r2SCAN meta-GGA gives an In atom (bonded to 4 O; to 5 O without the defect; 2.33 Å from the defect) at an O vacancy (charge 0; the missing O was bonded to 3 In; nearest metals In at 1.7 Å, In at 2.1 Å, In at 2.3 Å, In at 3.3 Å and In at 4.0 Å) in In2O3 (amorphous) (remark: such values missed their lab check, which had only other elements; a learned potential made the glass; the structure isn't a minimum in HSE06; it may ionize in a larger cell) a ¹¹⁵In quadrupole coupling C_Q (eQV_zz/h) of 233 MHz and an asymmetry η_Q of the quadrupole coupling tensor of 0.68.

r2SCAN+rVV10 on rev-vdW-DF2 geometries gives one Ti atom on suspended single-layer 1H-TaS2 containing one Ta vacancy (remark: this method missed its lab check; noisy, as this method makes the sheet falsely magnetic) an E_ads at the most favorable site, referenced to the isolated atom, positive for binding of 11.08 eV and an energy relative to an adatom on the pristine sheet at its deepest site of -5.30 eV.

ωB97M-V//r2SCAN+rVV10 predicts that SiH2(NHtBu)2 adsorbed on Si(100)-(2×1), with one Cl on each dimer atom (coverage 0.42 per nm², intact) (remark: not checked against measurements) has a binding energy to the surface (negative if bound) of -0.56 eV.

r2SCAN meta-GGA predicts that an O atom (bonded to 3 Ga at 1.87 to 1.98 Å) in Ga2O3 (amorphous) (defect-free, quenched sample 4) (remark: such values missed their lab check; a learned potential made the glass) has a C_Q(¹⁷O) of 4.93 MHz and an asymmetry η_Q of the quadrupole coupling tensor of 0.42.

HISS + one-dimensional multiphonon theory with HSE06 coupling predicts that the Pt_Ga defect in InGaZnO4 (No. 10) (with its cations ordered, net spin 1 μB at charge 0 and 0 μB at charge -1) (remark: such values missed their lab check badly, and real capture can be far faster) has an electron capture cross-section σ_n at 300 K via direct multiphonon emission, defect charge q = 0 before capture of 1.8e-14 cm².

scalar-relativistic ωB97M-V predicts that an isolated system of one neutral nickel atom and one neutral thallium atom (lowest electronic state found, head-on collision, by centre-of-mass energy) (remark: not checked against measurements; lacks spin-orbit coupling, which matters here) has a minimum interatomic separation R_min in a collision at 1 eV of 1.965 angstrom, a minimum interatomic separation R_min in a collision at 3 eV of 1.851 angstrom, a minimum interatomic separation R_min in a collision at 10 eV of 1.642 angstrom, a minimum interatomic separation R_min in a collision at 30 eV of 1.411 angstrom and a minimum interatomic separation R_min in a collision at 100 eV of 1.141 angstrom.

ωB97M-V//ωB97X-D3(BJ) predicts that the gas-phase oxidative addition MoHCp(CO)2 + NH3 → MoH2(NH2)Cp(CO)2 (remark: this method missed its lab check on transition metals' reaction enthalpies; a species has a lower, rearranged form) has an enthalpy of reaction at 298 K of -13.3 kJ mol⁻¹, a reaction Gibbs free energy (T = 100 °C, p = 1 bar) of 43.5 kJ mol⁻¹, a reaction Gibbs free energy (T = 200 °C, p = 1 bar) of 58.4 kJ mol⁻¹, a reaction Gibbs free energy (T = 300 °C, p = 1 bar) of 73.1 kJ mol⁻¹ and a reaction Gibbs free energy (T = 400 °C, p = 1 bar) of 87.4 kJ mol⁻¹.

harmonic transition-state theory on optB88-vdW//rev-vdW-DF2 gives the dissociation of MoO(NH)(OH)* into MoO(OH)* and NH* on Mo/N-terminated β-Mo2N(001) (remark: the same calculation in rev-vdW-DF2 missed its lab check on barriers) a log₁₀ of the forward rate constant k_f (s⁻¹) at 200 °C of 4.2, a log₁₀ of the forward rate constant k_f (s⁻¹) at 300 °C of 5.7, a log₁₀ of the forward rate constant k_f (s⁻¹) at 400 °C of 6.7 and a log10 of the site-normalized backward rate constant in s⁻¹ at unit coverages, 300 °C of 1.6.

rev-vdW-DF2 on r2SCAN+rVV10 geometries gives isolated Ti atom on defective free-standing ML 1T-ZrS2 (one V_S, upper S sublayer) (remark: the same calculation in r2SCAN+rVV10 missed its lab check; may not be converged) a transition-state energy for penetration relative to the free atom of -3.51 eV and a transition-state energy of through-layer migration, adatom on the pristine layer as reference of 1.66 eV.

PBE0-D3(BJ)//ωB97X-D3(BJ) predicts that gaseous Fe(C6H6) (name: (benzene)iron) has an electronic spin-state splitting E_quintet − E_triplet of 0.23 eV.

r2SCAN meta-GGA gives the C_i defect in baddeleyite (ZrO2) (charge +4, C1 symmetry, local vibrational mode: the 4th highest of 4) (remark: the structure may be metastable in r2SCAN; may lie within the host's longitudinal optical band) a KE(defect C)/KE(mode) of 0.70, a KE(O)/KE(mode) for O at 1.28 Å from defect C (higher ratio of 2 such atoms) of 0.09, a fraction of the mode's kinetic energy on one O atom 1.29 Å from the defect C atom of 0.09 and a proportion of the vibrational mode's kinetic energy carried by an O neighbour 1.28 Å away from the C of the defect (lesser share of 2 such neighbours) of 0.08.

LAK on r2SCAN geometries gives 4H-SiC:As (P63mc, [As] = 1.3×10²¹ cm⁻³, 2.78% of Si sites) (periodic array of neutral dopants, site beside 4 C (quasi-cubic), at the undoped r2SCAN lattice, site symmetry 3m, no spin-orbit coupling) (remark: the same calculation in HSE06 missed its lab check; another form is close in energy, and other methods may prefer it) an optical mass for the same number of electrons added to the frozen bands of the undoped host of 0.456 m_0 and a bare plasma frequency ω_p of the pristine host under rigid-band n-type doping to the same carrier density of 2.02 eV.

HSE06 hybrid DFT predicts that the B_N defect in Si2CN4 (No. 41) (on the 8b site with 1 C neighbours at a mean 1.21 Å) (remark: the carriers may be the host's own; a charge may not be stable) has a lowest thermodynamically stable charge state of -2 e.

HSE06 on r2SCAN geometries predicts that an In atom (bonded to 6 O; 4.00 Å from the defect) at an O vacancy (charge 0; the missing O was bonded to 3 In and 1 Ga; nearest metals In at 2.1 Å, In at 2.1 Å, Ga at 2.2 Å, In at 2.4 Å and In at 2.6 Å) in In-Ga-Zn oxide (amorphous, 3:1:1 metal atomic ratio) (remark: such values missed their lab check, which had only other elements; a learned potential made the glass; it may ionize in a larger cell) has a ¹¹⁵In quadrupole coupling C_Q (eQV_zz/h) of 268 MHz.

TASK on r2SCAN geometries predicts that GaAs (F-43m) with Be on 3.12% of the Ga sites (6.9×10²⁰ cm⁻³) (periodic array of neutral dopants, at the undoped r2SCAN lattice, no spin-orbit coupling) (remark: not checked against measurements) has a number of valence-band holes per acceptor of 1.

r2SCAN+rVV10 gives the reaction [C5H7O2]* + Ru(tmm)(CO)3 → [C5H7O2]Ru(tmm)(CO)2* + CO (Ru(tmm)(CO)3 = tricarbonyl(trimethylenemethane)ruthenium) at a full inhibitor layer of acetylacetone (enol) (bound by Hacac → C5H7O2* + ½ H2; 3.3 per nm²) on bare (110) face of molybdenum (1.54 nm² cell) (remark: not checked against measurements) a reaction energy with the products still adsorbed, referenced to the separated reactants of 2.21 eV and a ΔE_r for non-interacting reactants going to non-interacting products of 2.24 eV.

HSE06 on r2SCAN geometries gives an In atom (bonded to 5 O at 2.08 to 2.20 Å) in In-Ga-O in the amorphous phase (In:Ga at. ratio 3:1) (defect-free, quenched sample 3) (remark: such values missed their lab check, which had only other elements; a learned potential made the glass) a ¹¹⁵In quadrupole coupling C_Q (eQV_zz/h) of -191 MHz.

TASK on r2SCAN+rVV10 geometries predicts that the short-circuited TiN(111)/wz-Al0.67Sc0.33N(0001)/TiN(111) heterostructure with each electrode terminated by its Ti plane (8 cation planes thick, ordered alloy with zigzag chains of the rarer cation, rock-salt TiN strained to fit the film, abrupt single-domain model, with 1 N added for each outermost cation at its top interface, polarized away from the top interface) (remark: not checked against measurements; the electrode is strained by up to 5.6%; an electrode reconstructed) has a change in electron barrier height at the top interface relative to the stoichiometric interface of 1.53 eV.

PBE0-D3(BJ)//ωB97X-D3(BJ) predicts that electron-impact ion-pair formation from gas-phase TiF(NH2) yielding TiF⁺ and NH2⁻ (remark: not checked against measurements) has a minimum energy thermochemically required for the reaction at 0 K of 10.37 eV.

scalar-relativistic r2SCAN gives an isolated system of one neutral helium atom and one neutral antimony atom (lowest electronic state found) a HOMO level at 0.35 Å separation of -6.07 eV, a HOMO level at 0.4 Å separation of -6.12 eV, a HOMO level at 0.45 Å separation of -6.16 eV, a HOMO level at 0.5 Å separation of -6.15 eV, a HOMO level at 0.6 Å separation of -5.94 eV and a HOMO level at 0.7 Å separation of -5.59 eV.

r2SCAN+rVV10 with HSE06 band edges gives the Au_i defect in α-SnO (with the pure elements as reservoirs) (remark: an unsure finite-size correction; a lower state may be missing; not checked against measurements) a formation energy ΔE_f with the Fermi level at the center of the bandgap of 2.01 eV and an energetically most favorable charge state, Fermi level halfway between VBM and CBM of 1 e.

ωB97M(2)//PBE0-D3(BJ) predicts that the gas-phase reaction Al(CH3CH(CH2)CH3)2(CH3O) → Al(CH3CH(CH2)CH3)2 + CH3O (remark: not checked against measurements) has a reaction enthalpy at 298 K of 487.7 kJ mol⁻¹.

r2SCAN+rVV10 gives the ligand transfer O* + TiF4 → O-TiF3* + F*, which hands F to a top Hf atom (originally bonded to 6 O) on clean m-HfO2(-111) (1.31 nm² cell) a ZPE correction to the activation energy from the adsorbed state of -0.03 eV, a difference in zero-point vibrational energy between the transition state and the separated reactants of 0.04 eV, a zero-point energy change upon adsorption prior to reaction of 0.07 eV and a zero-point vibrational energy correction to the reaction energy, separated reactants to product of 0.04 eV.

r2SCAN meta-GGA gives boron-doped zinc blende GaN, 20.8 at.% on the cation sublattice (stress-free, one quasi-random Ga38B10N48 cell) (remark: not checked against measurements) an energy relative to the wurtzite-type (B4) structure of 29.3 meV per formula unit.